Within DFT (PBEsol), KNa5H4F2 (No. 65) is found to have an electron effective mass of 1.09 m₀.

Within DFT (PBEsol), SiWO5 (No. 15) is found to have an electron effective mass of 1.01 m₀.

Cd3BeS3Te (No. 160) was studied in r2SCAN+rVV10, where its electron effective mass equals 0.19 m₀.

Within DFT-LDA, KLiMgTe2 (I-4m2) is found to have an electron effective mass of 0.20 m₀.

Within HSE06+D3(BJ), Au4Se4Br3Cl (No. 1) is found to have an electron effective mass of 0.30 m₀.

Within DFT (PBEsol), the scandium aluminum silver selenide ScAl4AgSe8 (No. 160) is found to have an electron effective mass of 0.13 m₀.

Within TASK, RbRhS2 (R-3m) is found to have an electron effective mass of 0.50 m₀.

CsKLi2S2 (P4mm) was studied in DFT (PBEsol), where its electron effective mass equals 0.35 m₀.

the cesium rubidium telluride CsRb3Te2 (No. 115) was studied in DFT (PBEsol), where its electron effective mass equals 0.30 m₀.

Within HSE06 hybrid DFT, the zinc tin oxide ZnSn3O4 (No. 25) is found to have an electron effective mass of 0.43 m₀.

HfSiC2 (No. 186) was studied in MS2, where its electron effective mass equals 0.33 m₀.

the barium aluminum niobium oxide Ba2AlNbO6 (No. 225) was studied in r2SCAN meta-GGA (remark: doubtful), where its electron effective mass equals 1.08 m₀.

Cd3Sc3As3SeS2 (No. 8) was studied in DFT (PBEsol) (remark: doubtful: it relaxed to a cell whose proportions differ from the given one's by over 8%), where its electron effective mass equals 0.22 m₀.

the calcium lanthanum iron oxide Ca2LaFeO6 (No. 225) was studied in EV93 (remark: not the ground state), where its electron effective mass equals 1.11 m₀.

ZnHgSn2P3Sb (P1) was studied in HSE06 hybrid DFT, where its electron effective mass equals 0.05 m₀.

Within DFT-LDA, MgZn4Te3Se2 (P1) is found to have an electron effective mass of 0.09 m₀.